Calculated properties

Crystal, Symmetry, Case, Theory, Remark, Result
vacuum-separated ZrO₂ (100) slab containing 6 cation planes and constructed from the non-centrosymmetric orthorhombic structure (space group Pca2_1), -, "polar axis c, 1×2 cell, bare, doped with 1 Si for Zr per 51 Å² cell, dopants in the outermost cation layer", r2SCAN on r2SCAN+rVV10 geometries, not checked against measurements, "energy to dissolve Si, consuming low cristobalite and producing monoclinic ZrO₂ 0.004 eV per Si; change in E_vac(dopant side) − E_vac(far side) due to doping 0.88 eV"
gas-phase reaction CH3CH(CH3)NH2 → CH3CHCH2 + NH3, -, -, transition-state theory on ωB97M-V//PBE0-D3(BJ) with Lindemann falloff, this method missed its lab check on main-group rates, log10 of the first-order rate constant in s⁻¹ at 300 °C under 100 Pa of N₂ -12.5
amorphous SiO2 with 4.1 OH per nm², -, "C atom (in a molecule with no bond to the surface; bonded to 2 H, C and S) of intact adsorbed HexSH, coverage 0.69 per nm²", PBEsol ΔSCF on r2SCAN+rVV10 geometries, "its lab check passed, but had no case like this; one small patch, and a learned potential made the glass; the surface is metastable, as it has a lower form", binding energy Eb of the carbon 1s level with respect to the vacuum level of the surface without adsorbates (calibrated to one measured line) 291.06 eV
Al₂Cu, I4/mcm, Sb_Al, r2SCAN, -, defect relaxation volume (192-site supercell) 10.5 Å^3; nearest defect atom–Cu distance 2.64 Å; distance of the Sb defect atom from the centre of its site 0.13 Å
reaction VO(NH₂)₃(g) + e⁻ → V(NH₂)₃⁺(g) + O(g) + 2e⁻, -, -, r2SCAN-D4//ωB97X-D3(BJ), not checked against measurements, 0 K thermochemical limit for the reaction 13.42 eV
am-HfO₂ with 6.7 F per nm² of surface, -, "reaction Hf* + 4 F* + 2 PMe3(g) → Hf vacancy + HfF4(PMe3)2(g) at a top Hf atom (originally bonded to 5 F and 1 O), cell area 1.19 nm²", r2SCAN+rVV10, "not checked against measurements; one patch of a glass that a learned potential made; the surface is metastable, as it has a lower form", energy of the overall reaction per atom removed 2.54 eV
decomposition of adsorbed CC(CF₃)O to adsorbed CF₃CO and adsorbed atomic carbon on the Rh(111) surface, -, -, harmonic transition-state theory on optB88-vdW//rev-vdW-DF2, the same calculation in rev-vdW-DF2 missed its lab check on barriers, decadic logarithm of the forward rate coefficient in s⁻¹ at 200 °C 5.7; decadic logarithm of the forward rate coefficient in s⁻¹ at 300 °C 7.0; decadic logarithm of the forward rate coefficient in s⁻¹ at 400 °C 7.9; base-10 logarithm of the per-site reverse rate constant in s⁻¹ at 300 °C and unit coverages 6.0
"Ni(PF₃)₃* → Ni(PF₃)₂* + PF₃* step on the Ni-terminated (100) facet of δ-Ni₂Si, indexed with b < a < c", -, -, harmonic transition-state theory on optB88-vdW//rev-vdW-DF2, the same calculation in rev-vdW-DF2 missed its lab check on barriers; a reactant or product has no intact minimum, base-10 logarithm of the per-site reverse rate constant in s⁻¹ at 300 °C and unit coverages 7.7
H* + MoF₅* → HF* + MoF₄* on Si-terminated tetragonal MoSi₂(112), -, -, RPBE//rev-vdW-DF2, this method puts whole depositions too far uphill, ΔEr (each adsorbed species calculated separately) 0.84 eV
amorphous Al2O3 with 7.2 OH per nm², -, "reaction O-H* + Ru(tmm)(CO)3 → O-Ru(CO)3(tmm·H)* (Ru(tmm)(CO)3 = tricarbonyl(trimethylenemethane)ruthenium) at a full inhibitor layer of ethanol (bound by EtOH + OH* → C2H5O* + H2O; 5.4 per nm²), less one molecule per cell,, 1.11 nm² cell, gas at 10 Pa", transition-state theory on r2SCAN+rVV10, "not checked against measurements; one patch of a glass that a learned potential made; the product can fall back, so it assumes a further step that takes 1 s; the slab has a lower form; with estimated vibrations", "log10 of net reaction events per site per second at 150 °C, disregarding competing reactions -34.8; log10 of net reaction events per site per second at 250 °C, disregarding competing reactions -30.9; log10 of net reaction events per site per second at 350 °C, disregarding competing reactions -28.2"
*MoO₂Br₂ → *MoO₂Br + *Br on Mo(110) predosed with boron to 23.2 atoms nm⁻², -, A = 1.12 nm², optB88-vdW//rev-vdW-DF2, the same calculation in rev-vdW-DF2 missed its lab check on clean surfaces' barriers, "ETS − EIS, with the adsorbed reactant as initial state 0.30 eV; apparent activation energy relative to the gas-phase reactant -0.35 eV"
C_O substitution in the TaN(001)/amorphous SiO₂/TaN(001) sandwich containing 4.0 extra O per nm², -, "d = 2.3 Å from the electrode's outermost plane, interface 1, 1 Si + 1 Ta coordination, 8.0×10¹³ cm^-2", PBEsol, one site in one model, "number of electrons donated to the metal gate by the defect, Bader partitioning -0.19; Q_Bader(C) -1.59 e"
bare anatase TiO2(101), -, "ordered monolayer of the phosphonic acid C8H19O3P (R-PO(OH)2 → RPO3H* + H*, R = octyl, H* on a surface anion), 3.45 molecules per nm², 2 per cell", optB88-vdW on rev-vdW-DF2 geometries, not checked against measurements, SAM formation energy per molecule vs the unfunctionalized surface and gas-phase precursor (negative if exothermic) -3.15 eV
gas-phase reaction InCl2(OSiH3) → InCl(OSiH3) + Cl, -, -, PBE0-D3(BJ), -, In-Cl bond distance to the departing ligand in the reactant complex 2.299 Å; Σ(Wiberg-Mayer bond orders) to the leaving ligand 0.92; relaxed force constant (1/compliance constant) of the scissile bond 225 N/m; atoms-in-molecules (AIM) charge on the leaving ligand in the reactant -0.55 e; De to unrelaxed fragments 363 kJ mol⁻¹
TiCl₄ on the clean bixbyite Y₂O₃(111) surface, -, "intact molecule, surface coverage 0.52 nm^-2", r2SCAN+rVV10, "at best metastable, as a reacted form is lower in r2SCAN+rVV10", "Q_Bader(adsorbate), net -0.54 e; adsorbate-induced shift of the vacuum level 0.54 eV"
gas-phase reaction Cu(hfac)(vtms) → Cu(hfac) + vtms, -, "hfac: hexafluoroacetylacetonate, vtms: vinyltrimethylsilane, SiC5H12", PBE0-D3(BJ), not checked against measurements, reaction enthalpy at 298 K 181.5 kJ mol⁻¹; reaction entropy at 298 K and 1 bar 186 J/(mol K)
zinc blende AlN co-doped with 4.17% Ca and 4.17% Zr on the cation sites, -, "no applied stress, one SQS realization with cell contents Al₄₄Ca₂Zr₂N₄₈", r2SCAN+rVV10, not checked against measurements, unit-cell edge length a 4.426 Å
gaseous AsMe2, -, name: dimethylarsenic, binary-encounter-Bethe (BEB) theory on Hartree-Fock orbitals with an ωB97M-V threshold, not checked against measurements, electron-impact total ionization cross section (TICS) at 8 eV 0.0179 Å²; electron-impact total ionization cross section (TICS) at 10 eV 0.406 Å²; electron-impact total ionization cross section (TICS) at 12 eV 1.09 Å²; electron-impact total ionization cross section (TICS) at 15 eV 2.23 Å²; electron-impact total ionization cross section (TICS) at 20 eV 4.55 Å²; electron-impact total ionization cross section (TICS) at 30 eV 7.70 Å²
orthorhombic Pca2_1 Hf₀.₅Zr₀.₅O₂ with La and Ti on 6.25% and 3.12% of the cation sites and compensating V_O on 1.56% of the O sites, -, "zero stress, single Zr₁₅Hf₁₄La₂TiO₆₃ SQS, homogeneous polarization switching via the tetragonal phase", PBEsol, not checked against measurements, "polarization switching barrier 30.7 meV per formula unit; relative energy of the reversed state (initial state = 0, dopants not redistributed) 7.0 meV per formula unit; half of the polarisation reversal 2P_s along the c-axis 47.7 μC cm⁻²"
ordered Hf₀.₅Zr₀.₅O₂, Pc, "V_O-V_O, atomically ordered alloy, global-minimum geometry for each charge state q", r2SCAN, not checked against measurements, "relaxation volume ΔV_rel of the 0 charge state -4.1 Å^3; formation energy sensitivity to equibiaxial tensile strain in the (001) plane for the defect with charge 0, ∂E_form/∂ε 15 meV/%; ∂E_form/∂ε for [100] uniaxial loading with free lateral relaxation, tensile strain positive, charge 0 13 meV/%"
isolated Rh⁰–Lu⁰ atom pair, -, lowest-lying electronic state obtained, scalar-relativistic r2SCAN, -, energy of the next electron configuration found above the lowest at 0.4 Å separation 0.25 eV; energy of the next electron configuration found above the lowest at 0.45 Å separation 0.54 eV; energy of the next electron configuration found above the lowest at 0.5 Å separation 0.21 eV; energy of the next electron configuration found above the lowest at 0.6 Å separation 0.35 eV; energy of the next electron configuration found above the lowest at 0.7 Å separation 0.10 eV; energy of the next electron configuration found above the lowest at 0.8 Å separation 0.04 eV
the Ru vacancy on Al-terminated CsCl-type RuAl(100), -, "ideal cut, lowest-energy termination", r2SCAN, not checked against measurements; uses lower magnetic states in which it wasn't relaxed, "effective formation energy, measured from the perfectly stoichiometric bulk crystal at 300 °C 1.60 eV"
"tetragonal P42/nmc ZrO₂ with Al and V substituting 6.25% and 6.25% of the cations, respectively", -, "no applied stress, one SQS realization with cell contents Zr₂₈Al₂V₂O₆₄", LDA, "not checked against measurements; the tetragonal cell is distorted, and is tetragonal only on average", "min(apc, bpc, cpc) 5.019 Å; median of the three pseudocubic lattice parameters 5.032 Å; longest cell edge in the pseudocubic setting 5.139 Å"
short-circuited capacitor of tetragonal P4mm PbTiO₃(001) with Rh-terminated RhAl(001) electrodes, -, "16 cation planes thick, ending in TiO2 below and PbO above, CsCl-type RhAl strained to fit the film, abrupt single-domain model, polarized toward the top interface", r2SCAN+rVV10, the same calculation in HSE06 missed its lab check; the electrode is strained by up to 7.8%, electron barrier height for polarization directed away from the interface 0.98 eV; n-type SBH (polarization into the interface) 0.70 eV; hole barrier Φh at the interface with negative bound polarization charge 1.05 eV; Φp (P pointing toward the interface) 1.33 eV
GaN, -, K_Ga, DD-RSH-CAM, -, "E_ZPL (electron capture, initial charge -1) 1.62 eV; relaxation energy for electron capture in charge state -1 0.74 eV; mean phonon energy ħω for electron capture at q = -1 57 meV; lower bound on the HR factor for electron capture at charge -1 13.1; classical nonradiative multiphonon (NMP) barrier for electron capture in charge state -1 0.26 eV; PL peak position for radiative electron capture by the -1 charge state 0.88 eV"
"Si(100)-(2×1):OH,H (one pair per dimer, OH confined to one side of the dimer row)", -, "reaction O-H* + MoO2Cl2 → O-MoO2Cl* + HCl, supercell area of 1.18 nm²", r2SCAN+rVV10, not checked against measurements, ΔEr for forming the adsorbed products from the non-interacting reactants -0.35 eV; reaction energy between isolated reactants and isolated products -0.21 eV; desorption energy E_des of the gas-phase product 0.15 eV
gaseous Ir(CO)2, -, name: dicarbonyliridium, ωB97M-V//ωB97X-D3(BJ), "not checked against measurements; unsure, as CCSD(T) disagrees", adiabatic electron affinity EA_ad 1.62 eV; VDE (anion) 2.39 eV
polar o-Hf₀.₅Zr₀.₅O₂ with 6.25% of the cations replaced by Mg and 3.12% of the O sites left vacant as compensation, -, "(001) layer biaxially strained by 0%, one Hf₁₅Zr₁₅Mg₂O₆₂ quasirandom cell, no configurational averaging", PBEsol, not checked against measurements, unit-cell edge length a 5.214 Å; lattice parameter b 5.040 Å; lattice parameter c 5.071 Å
Si-O bond breaking by OH⁻ in the water-solvated Si(CH₃)₂(OH)-OSi(OH)₃ cluster model of a low-permittivity organosilicate, -, "associative attack at 1 molar etchant, with 3 more water molecules included explicitly", PBE0-D3(BJ)/SMD//B3LYP-D4, this method missed its lab check, "ΔGRC relative to isolated reactants (T = 25 °C) -25.9 kJ mol⁻¹; Gibbs free energy of the first transition state (Si-O bond formation) relative to the separated reactants at 25 °C 49.9 kJ mol⁻¹; ΔG of the adduct intermediate with respect to the separate reactants at 25 °C 43.5 kJ mol⁻¹; Gibbs energy at 25 °C of the second transition state, where the silicon–oxygen bond breaks, referenced to infinitely separated reactants 60.7 kJ mol⁻¹; G(product complex) − G(separated reactants) at 25 °C -8.1 kJ mol⁻¹"
Cu, Fm3̄m, "Pᵢ, most favorable site, P coordination: 6 Cu, host Cu off-lattice", r2SCAN, -, q_Bader(P) -0.38 e; P Bader volume 12.8 Å^3
"wurtzite AlN, 180° DW, (213̄0) wall plane, V_N at the wall", -, "IDB* kinked at intervals of 2½ cells, wall step carried by those kinks, +2% equibiaxial strain normal to P, charge +1, areal defect density on the wall of 1 per 82 Å²", r2SCAN+rVV10, not checked against measurements, "ΔE‡ for motion of the undefected domain wall, same area of wall 0.835 eV"
"clean Si(001)-2×1, with one C atom just under the site", -, "reaction SiH2Cl2(g) → SiHCl2* + H* (dissociative adsorption) at the two atoms of one dimer (bare Si and bare Si), 2.36 nm² cell", r2SCAN+rVV10, not checked against measurements, "pre-reaction adsorption energy, negative when bound -0.49 eV; energy of reaction, from isolated reactants to product -2.47 eV"